Computed values

Q: What does PBE give for the neutral Co$_{\mathrm{S}}$ defect (4-fold site) in nonacobalt octasulfide (space group I4/mmm, tetragonal) (supercell of 34 atoms, under cobalt-rich conditions)?
A: The formation enthalpy is 3.3 eV.

Task: estimate the AM05 result for the neutral C$_{\mathrm{i}}$ defect in aluminum (27-atom cell, μ$_{i}$ = μ$_{i}$(pure element)) (remark: doubtful: it includes the strain energy of another functional's geometry).
Answer: formation enthalpy 1.6 eV

Task: estimate the PBEsol result for a neutral Pt vacancy in vacancy-ordered double perovskite Rb2PtCl6 (space group Fm-3m) (36-atom cell, from the pure elements).
Answer: formation enthalpy 5.5 eV

Q: What does MACE-MPA-0 (machine-learned potential) give for the neutral V$_{\mathrm{Li}}$ defect in Li$_{2}$SnN$_{2}$ (space group P$\bar{3}$m1, trigonal) (45-atom cell, μ$_{i}$ = μ$_{i}$(pure element))?
A: The formation enthalpy is 1.2 eV.

Q: What does r2SCAN give for the neutral V$_{\mathrm{Se}}$ defect in chromium diselenide (space group P6$_{3}$/mmc, hexagonal) (biaxially strained by +1% in the (0001) plane, supercell of 24 atoms, selenium-rich) (remark: doubtful: it includes the strain energy of another functional's geometry)?
A: The formation enthalpy is 0.2 eV.

Q: What does r2SCAN+D3(BJ)-ATM give for a neutral Hf vacancy in HfO2 (space group P42/nmc) (48-atom cell, O-rich) (remark: doubtful: it includes the strain energy of another functional's geometry)?
A: The formation enthalpy is 6.0 eV.

As measured, Ti (P63/mmc) has a vacancy formation energy of 1.27 eV.
Task: estimate the LDA result for the neutral V$_{\mathrm{Ti}}$ defect in hexagonal close-packed titanium (36-atom cell, μ$_{i}$ = μ$_{i}$(pure element)) (remark: doubtful: it includes the strain energy of another functional's geometry).
Answer: formation enthalpy 2.4 eV

Q: What does PBE give for a neutral Te vacancy (next to 3 Ge and 3 Sb) in a sheet of GeSb2SeTe3 (28-atom cell, from the pure elements)?
A: The formation enthalpy is 1.4 eV.